Relaxed structures from a DFT study of the Ga vacancy at the P core of the 30° Shockley partial in GaP (F-43m)

They can include metastable forms and reference structures, such as a clean host or a free molecule. Learned potentials proposed many of the starting structures, and made any amorphous part.

The defect in the dipole's cell (Ga287P288, charge -1), relaxed in r2SCAN:
575
Lattice="20.6184 -18.908 0.9328 19.5518 18.908 -0.8187 0 0 15.4207" pbc="T T T"
P 12.02 9.046 -0.357
Ga 27.637 9.877 -0.255
P 16.536 5.897 -0.191
Ga 25.446 6.693 -0.188
P 18.75 9.039 -0.153
P 25.428 9.055 -0.183
Ga 14.263 9.823 -0.229
P 14.291 12.19 -0.196
Ga 23.287 3.538 -0.097
P 23.229 5.899 -0.143
Ga 18.768 6.679 -0.149
Ga 20.979 9.826 -0.138
P 20.991 12.186 -0.092
Ga 16.534 12.97 -0.116
Ga 23.216 12.979 -0.112
P 16.598 15.331 -0.026
P 23.269 15.334 -0.001
Ga 18.842 16.131 0.011
Ga 12.483 -2.881 0.168
Ga 25.824 -2.748 0.218
Ga 10.376 -5.949 0.408
P 30.426 -3.449 0.385
Ga 30.409 -5.837 0.475
P 8.127 -6.687 0.6
P 10.38 -3.683 0.607
Ga 5.938 -2.765 0.759
Ga 32.695 -2.701 0.832
P 6.127 -0.428 0.989
Ga 3.923 0.387 1.034
P 39.648 -0.409 1.089
Ga 37.444 0.397 1.135
P 32.87 -0.354 1.239
P 4.101 2.749 1.193
Ga 6.391 3.443 1.297
P 6.412 5.836 1.35
Ga 33.164 3.61 1.447
Ga 11.043 0.258 1.484
P 10.897 2.638 1.534
P 33.2 5.96 1.481
Ga 8.648 6.641 1.485
Ga 10.895 9.852 1.547
P 30.953 2.891 1.613
P 13.136 5.849 1.629
Ga 28.76 6.743 1.618
P 28.747 9.089 1.645
Ga 13.16 3.466 1.679
P 26.561 5.91 1.729
Ga 15.38 6.651 1.72
P 15.378 9.021 1.71
P 17.718 2.748 1.814
P 24.404 2.75 1.833
Ga 19.944 3.534 1.834
Ga 26.614 3.546 1.777
P 19.89 5.895 1.786
Ga 22.117 6.687 1.784
P 22.1 9.052 1.784
Ga 17.617 9.81 1.771
Ga 24.327 9.856 1.752
P 17.637 12.175 1.814
P 24.345 12.231 1.797
Ga 19.87 12.966 1.841
P 28.888 -0.389 1.88
Ga 24.53 0.389 1.926
P 19.918 15.327 1.933
Ga 22.146 16.13 1.933
P 15.637 -0.404 1.978
P 22.318 -0.405 1.954
Ga 17.847 0.392 1.958
P 18.016 -16.142 2.13
Ga 20.243 -15.348 2.103
P 20.229 -3.545 2.081
Ga 15.761 -2.763 2.093
Ga 22.453 -2.763 2.091
P 20.302 -12.986 2.168
Ga 15.865 -12.178 2.222
Ga 22.536 -12.204 2.181
P 15.868 -9.823 2.235
P 22.555 -9.841 2.196
Ga 24.793 -9.066 2.243
Ga 18.088 -9.043 2.193
P 18.066 -6.685 2.164
P 24.782 -6.7 2.208
Ga 13.604 -5.901 2.241
Ga 20.289 -5.904 2.153
P 13.56 -3.55 2.162
P 26.973 -3.539 2.187
Ga 29.204 -2.709 2.235
Ga 30.94 0.632 2.245
Ga 27.016 -5.902 2.279
P 29.283 -9.879 2.381
Ga 11.418 -9.043 2.374
P 11.394 -6.696 2.38
P 31.535 -6.672 2.437
Ga 7.035 -5.885 2.545
Ga 33.787 -5.914 2.653
P 33.84 -3.55 2.741
P 6.989 -3.477 2.746
P 8.821 -2.234 2.732
Ga 36.107 -2.778 2.841
P 2.742 -0.413 2.907
Ga 0.545 0.399 2.937
P 36.34 -0.418 3.045
Ga 7.345 0 3.05
Ga 34.147 0.365 3.136
P 7.535 2.504 3.212
P 34.249 2.757 3.331
P 9.774 5.787 3.431
Ga 32.096 6.735 3.428
Ga 9.752 3.377 3.453
P 29.858 6.027 3.545
Ga 12.003 6.636 3.536
P 12.012 9.024 3.498
Ga 29.886 3.703 3.552
Ga 14.253 9.816 3.626
Ga 27.632 9.839 3.589
P 14.306 2.722 3.653
P 27.726 2.761 3.697
Ga 16.555 3.508 3.715
P 16.512 5.872 3.664
P 23.229 5.893 3.709
Ga 18.749 6.659 3.704
Ga 25.445 6.689 3.661
P 18.735 9.021 3.7
P 25.416 9.047 3.669
Ga 20.965 9.81 3.714
P 14.278 12.187 3.66
Ga 16.521 12.966 3.743
Ga 23.196 12.958 3.744
P 12.003 -0.411 3.769
Ga 14.326 0.363 3.798
Ga 27.8 0.377 3.822
P 21.07 2.743 3.77
Ga 23.285 3.532 3.754
P 20.973 12.169 3.758
P 16.574 15.329 3.84
P 18.992 -0.405 3.874
P 25.603 -0.405 3.892
Ga 21.2 0.385 3.87
P 23.177 15.312 3.861
Ga 18.813 16.131 3.873
P 21.34 -16.141 4.026
Ga 23.584 -15.352 4.041
P 23.587 -3.554 4.041
P 16.889 -3.548 4.018
Ga 19.102 -2.762 3.997
Ga 12.3 -2.734 4
Ga 16.906 -15.348 4.072
P 16.964 -12.983 4.133
P 23.65 -12.989 4.11
Ga 19.187 -12.197 4.101
P 19.202 -9.835 4.118
Ga 21.43 -9.053 4.118
P 14.735 -6.692 4.147
P 21.412 -6.692 4.09
Ga 16.948 -5.905 4.091
Ga 23.645 -5.915 4.118
Ga 25.815 -2.757 4.08
Ga 25.901 -12.227 4.175
P 25.924 -9.853 4.183
Ga 14.758 -9.043 4.173
P 28.174 -6.675 4.231
P 30.442 -3.446 4.235
P 12.544 -9.83 4.264
Ga 28.164 -9.057 4.28
Ga 10.202 -5.838 4.256
Ga 30.415 -5.837 4.326
P 10.013 -3.386 4.301
P 8.045 -6.715 4.466
Ga 5.813 -2.789 4.703
Ga 32.733 -2.733 4.674
Ga 31.009 0.628 4.726
P 5.963 -0.446 4.879
Ga 3.805 0.41 4.862
P 39.586 -0.408 4.962
Ga 37.384 0.395 5.018
P 4.072 2.761 5.035
P 33.059 -0.411 5.083
Ga 6.367 3.463 5.075
P 6.401 5.85 5.164
Ga 33.185 3.614 5.281
P 33.208 5.963 5.334
Ga 8.646 6.631 5.322
P 30.988 2.874 5.43
Ga 10.893 9.849 5.399
P 10.928 2.658 5.469
P 13.143 5.863 5.496
Ga 28.755 6.747 5.497
P 28.74 9.091 5.507
Ga 13.174 3.491 5.564
Ga 26.605 3.549 5.612
P 19.878 5.879 5.637
P 26.555 5.911 5.583
Ga 15.385 6.657 5.578
Ga 22.103 6.663 5.637
P 15.38 9.024 5.564
P 22.074 9.021 5.638
Ga 17.617 9.808 5.625
Ga 24.295 9.803 5.611
P 15.586 -0.406 5.72
P 29.062 -0.34 5.724
Ga 17.814 0.379 5.748
P 17.707 2.738 5.659
P 24.397 2.748 5.688
Ga 19.935 3.519 5.683
P 17.635 12.171 5.667
P 24.278 12.156 5.661
Ga 19.866 12.963 5.696
P 22.298 -0.409 5.82
Ga 24.5 0.388 5.804
P 19.893 15.324 5.794
Ga 22.106 16.135 5.805
P 13.479 -3.549 5.93
P 20.226 -3.548 5.937
Ga 15.706 -2.762 5.897
Ga 22.448 -2.766 5.947
Ga 11.105 0.325 5.901
P 17.999 -16.143 5.988
Ga 20.226 -15.345 5.96
P 20.296 -12.984 6.023
Ga 22.53 -12.198 6.034
P 22.555 -9.835 6.05
Ga 18.091 -9.044 6.049
P 18.065 -6.686 6.021
Ga 20.288 -5.907 6.009
P 26.996 -3.522 6.038
Ga 15.871 -12.177 6.074
P 15.87 -9.822 6.092
Ga 24.795 -9.058 6.095
P 11.371 -6.674 6.147
P 24.789 -6.691 6.061
Ga 13.591 -5.905 6.055
Ga 27.027 -5.89 6.13
Ga 29.234 -2.678 6.082
P 29.283 -9.887 6.228
Ga 11.406 -9.037 6.176
P 31.531 -6.674 6.292
Ga 6.937 -5.973 6.428
Ga 9.103 -2.871 6.429
Ga 33.782 -5.913 6.518
P 6.91 -3.638 6.555
P 33.827 -3.548 6.621
Ga 36.089 -2.767 6.712
P 2.69 -0.405 6.763
Ga 0.512 0.404 6.791
Ga 7.013 0.396 6.808
P 36.272 -0.403 6.946
P 9.107 -0.586 7.071
Ga 34.061 0.421 7.057
P 7.447 2.724 7.059
P 34.236 2.787 7.196
Ga 9.751 3.447 7.325
P 9.764 5.835 7.296
Ga 32.086 6.746 7.274
Ga 29.894 3.6 7.387
P 29.873 5.959 7.392
Ga 12.006 6.658 7.396
P 12.015 9.039 7.354
P 14.364 2.736 7.516
P 27.709 2.778 7.542
P 16.531 5.891 7.52
Ga 25.439 6.673 7.521
P 25.411 9.029 7.527
Ga 14.26 9.819 7.481
Ga 27.621 9.833 7.453
P 14.286 12.186 7.515
Ga 27.878 0.424 7.616
P 21.062 2.738 7.624
Ga 16.588 3.533 7.573
Ga 23.28 3.527 7.61
P 23.22 5.886 7.566
Ga 18.762 6.67 7.56
P 18.739 9.03 7.557
Ga 20.967 9.813 7.572
P 20.967 12.172 7.618
Ga 16.529 12.967 7.599
Ga 23.187 12.959 7.604
P 12.434 -0.451 7.717
P 18.937 -0.403 7.712
P 25.664 -0.393 7.717
Ga 14.593 0.384 7.684
Ga 21.158 0.378 7.72
P 16.583 15.329 7.695
P 23.197 15.317 7.702
Ga 18.82 16.132 7.742
P 16.847 -3.54 7.843
Ga 19.072 -2.76 7.835
P 21.33 -16.137 7.879
Ga 16.904 -15.345 7.935
Ga 23.573 -15.34 7.894
P 21.419 -6.691 7.943
Ga 16.929 -5.899 7.936
P 23.598 -3.548 7.891
Ga 12.47 -2.813 7.923
Ga 25.827 -2.748 7.925
P 16.965 -12.983 7.989
P 23.644 -12.982 7.964
Ga 19.188 -12.197 7.959
Ga 25.898 -12.232 8.017
P 25.922 -9.855 8.032
P 19.206 -9.835 7.972
Ga 21.434 -9.052 7.974
Ga 14.743 -9.039 8.019
P 14.708 -6.68 7.986
Ga 23.65 -5.909 7.97
P 12.517 -9.8 8.107
Ga 28.163 -9.06 8.13
P 28.171 -6.677 8.085
P 30.428 -3.449 8.095
Ga 10.311 -6.045 8.155
Ga 30.41 -5.838 8.183
P 10.327 -3.734 8.185
P 8.069 -6.739 8.315
Ga 5.849 -2.795 8.497
Ga 32.697 -2.7 8.544
P 5.888 -0.422 8.671
Ga 3.745 0.424 8.719
P 39.619 -0.409 8.836
Ga 37.424 0.397 8.865
P 4.055 2.775 8.895
P 32.875 -0.354 8.952
Ga 6.329 3.541 8.967
P 6.387 5.903 9.04
Ga 33.165 3.609 9.154
P 33.2 5.959 9.182
Ga 8.643 6.661 9.191
P 9.208 -0.592 9.336
P 10.988 2.702 9.296
P 30.953 2.891 9.324
P 13.165 5.894 9.347
Ga 28.76 6.737 9.331
Ga 10.897 9.86 9.257
Ga 13.216 3.531 9.408
P 26.559 5.906 9.44
Ga 15.403 6.678 9.434
P 15.39 9.041 9.422
P 28.746 9.082 9.358
P 17.724 2.747 9.521
P 24.402 2.747 9.542
Ga 19.947 3.53 9.543
Ga 26.612 3.543 9.487
P 19.887 5.889 9.495
Ga 22.111 6.673 9.495
P 22.085 9.032 9.494
Ga 17.627 9.822 9.484
Ga 24.306 9.818 9.465
P 17.643 12.184 9.528
P 24.304 12.174 9.507
P 28.888 -0.388 9.59
Ga 11.316 0.372 9.597
Ga 17.856 0.389 9.648
Ga 24.526 0.387 9.63
Ga 19.875 12.972 9.56
P 15.65 -0.402 9.661
P 22.313 -0.406 9.651
P 19.926 15.333 9.655
Ga 22.156 16.135 9.664
P 18.006 -16.141 9.845
Ga 20.23 -15.343 9.82
P 20.225 -3.546 9.772
Ga 15.771 -2.762 9.79
Ga 22.45 -2.765 9.791
P 20.297 -12.982 9.882
Ga 15.866 -12.181 9.927
Ga 22.53 -12.198 9.896
P 15.868 -9.826 9.934
P 22.552 -9.836 9.909
Ga 24.791 -9.062 9.948
Ga 18.089 -9.044 9.897
P 18.065 -6.686 9.861
P 24.781 -6.697 9.916
Ga 13.612 -5.921 9.937
Ga 20.288 -5.905 9.856
P 13.571 -3.564 9.863
P 26.972 -3.537 9.896
Ga 29.204 -2.708 9.944
Ga 27.016 -5.9 9.986
Ga 30.942 0.632 9.956
P 29.282 -9.865 10.087
Ga 11.42 -9.06 10.08
P 11.403 -6.713 10.099
P 31.536 -6.666 10.147
Ga 9.207 -2.875 10.062
Ga 6.969 -5.95 10.264
P 6.99 -3.603 10.348
Ga 33.789 -5.91 10.365
Ga 7.232 0.386 10.442
P 33.839 -3.548 10.457
Ga 36.105 -2.776 10.564
P 2.744 -0.406 10.661
Ga 0.545 0.402 10.682
P 36.337 -0.417 10.778
Ga 34.145 0.367 10.858
P 7.509 2.716 10.875
P 34.247 2.761 11.044
P 9.78 5.845 11.144
Ga 32.099 6.725 11.133
Ga 9.797 3.454 11.162
P 12.021 9.049 11.21
Ga 29.884 3.702 11.264
P 29.858 6.026 11.259
Ga 12.019 6.669 11.251
Ga 14.264 9.832 11.338
Ga 27.642 9.854 11.307
P 14.364 2.748 11.372
P 27.724 2.761 11.408
Ga 16.595 3.534 11.431
P 16.537 5.895 11.376
P 23.233 5.897 11.421
Ga 18.768 6.678 11.416
Ga 25.45 6.693 11.375
P 18.751 9.039 11.412
P 25.426 9.051 11.381
Ga 20.981 9.827 11.428
P 14.286 12.2 11.374
Ga 27.795 0.376 11.531
P 21.075 2.747 11.481
Ga 23.289 3.536 11.465
P 20.998 12.189 11.472
Ga 16.53 12.975 11.459
Ga 23.227 12.982 11.457
P 23.296 15.344 11.549
P 12.288 -0.424 11.598
P 19.007 -0.402 11.571
P 25.598 -0.405 11.6
Ga 14.503 0.393 11.565
Ga 21.21 0.388 11.573
P 16.589 15.336 11.558
Ga 18.833 16.133 11.597
P 21.334 -16.137 11.741
P 16.915 -3.551 11.709
P 23.582 -3.554 11.748
Ga 19.12 -2.76 11.695
Ga 16.905 -15.345 11.789
Ga 23.575 -15.344 11.762
P 16.962 -12.98 11.845
P 23.645 -12.982 11.828
Ga 19.187 -12.195 11.817
P 19.2 -9.832 11.829
Ga 21.429 -9.052 11.832
P 14.75 -6.707 11.842
P 21.409 -6.69 11.8
Ga 16.958 -5.908 11.792
Ga 23.643 -5.916 11.829
Ga 12.448 -2.784 11.788
Ga 25.811 -2.757 11.788
Ga 25.889 -12.203 11.891
P 25.92 -9.836 11.895
Ga 14.764 -9.055 11.875
P 28.173 -6.666 11.941
P 30.439 -3.443 11.946
P 12.551 -9.846 11.968
Ga 28.163 -9.045 11.989
Ga 10.278 -5.864 12.028
Ga 30.414 -5.832 12.037
P 10.233 -3.478 12.082
P 8.08 -6.702 12.171
Ga 5.988 -2.775 12.341
Ga 32.729 -2.73 12.388
Ga 31.003 0.629 12.439
P 6.254 -0.415 12.473
Ga 4 0.388 12.541
P 39.608 -0.406 12.705
Ga 37.4 0.399 12.747
P 4.103 2.758 12.736
P 33.051 -0.409 12.798
Ga 6.36 3.523 12.803
P 6.404 5.892 12.881
Ga 33.183 3.616 12.994
P 33.207 5.964 13.047
Ga 8.649 6.669 13.036
P 30.986 2.875 13.142
Ga 10.898 9.863 13.112
P 10.97 2.699 13.154
P 13.164 5.889 13.204
Ga 28.755 6.754 13.211
P 28.747 9.097 13.224
Ga 13.203 3.52 13.263
Ga 26.605 3.552 13.325
P 26.557 5.915 13.297
Ga 15.402 6.678 13.287
Ga 22.117 6.682 13.348
P 15.394 9.042 13.275
Ga 17.632 9.824 13.337
Ga 24.317 9.834 13.321
P 29.056 -0.34 13.435
P 17.732 2.751 13.377
P 24.398 2.751 13.401
Ga 19.953 3.536 13.398
P 19.893 5.896 13.351
P 22.095 9.042 13.35
P 17.655 12.186 13.378
P 24.326 12.192 13.369
Ga 19.89 12.978 13.407
P 15.698 -0.407 13.467
P 22.297 -0.406 13.532
Ga 11.198 0.355 13.539
Ga 17.889 0.393 13.476
Ga 24.499 0.389 13.516
P 19.96 15.339 13.498
Ga 22.202 16.141 13.498
P 20.228 -3.544 13.649
Ga 15.801 -2.767 13.624
P 18.005 -16.139 13.704
Ga 20.235 -15.346 13.681
P 20.298 -12.983 13.74
P 18.065 -6.683 13.734
Ga 20.287 -5.903 13.721
P 13.621 -3.588 13.667
P 26.991 -3.521 13.749
Ga 22.45 -2.764 13.658
Ga 15.869 -12.174 13.788
Ga 22.533 -12.199 13.757
P 15.869 -9.82 13.805
P 22.555 -9.836 13.766
Ga 24.795 -9.061 13.817
Ga 18.089 -9.041 13.761
P 24.787 -6.692 13.776
Ga 13.632 -5.934 13.767
Ga 27.024 -5.889 13.843
Ga 29.229 -2.677 13.793
P 29.284 -9.859 13.939
Ga 11.428 -9.068 13.896
P 11.427 -6.733 13.878
P 31.534 -6.663 14.004
Ga 6.995 -5.919 14.133
Ga 33.785 -5.907 14.229
P 7.05 -3.574 14.248
Ga 9.291 -2.795 14.231
P 33.829 -3.543 14.332
Ga 36.091 -2.765 14.422
P 2.851 -0.401 14.462
Ga 0.624 0.396 14.496
Ga 7.296 0.376 14.52
P 36.268 -0.401 14.657
P 7.48 2.737 14.744
P 9.421 -0.485 14.826
Ga 34.058 0.425 14.77
P 34.236 2.79 14.909
Ga 9.751 3.48 14.992
P 9.771 5.86 14.992
Ga 32.089 6.742 14.994
Ga 29.892 3.601 15.098
P 29.874 5.959 15.104
Ga 12.01 6.667 15.101
P 14.37 2.731 15.221
P 12.544 -0.504 15.33
Ga 27.875 0.424 15.328
P 21.07 2.746 15.34
P 27.708 2.778 15.254
Ga 16.59 3.539 15.284
P 25.662 -0.393 15.43
Ga 14.656 0.384 15.404
Ga 21.175 0.385 15.445
P 18.96 -0.398 15.451
P 21.363 -16.142 15.59
Ga 23.611 -15.363 15.612
Ga 16.906 -15.342 15.648
P 16.883 -3.541 15.586
P 23.594 -3.546 15.605
Ga 19.096 -2.757 15.564
P 16.963 -12.979 15.703
P 23.659 -12.999 15.679
Ga 19.187 -12.194 15.672
P 19.204 -9.832 15.685
Ga 14.747 -9.038 15.741
Ga 21.432 -9.05 15.687
P 14.72 -6.684 15.72
P 21.416 -6.688 15.656
Ga 16.938 -5.9 15.658
Ga 23.649 -5.908 15.685
Ga 25.913 -12.249 15.756
P 25.927 -9.867 15.756
P 12.525 -9.811 15.834
Ga 28.164 -9.059 15.849
P 28.17 -6.676 15.799
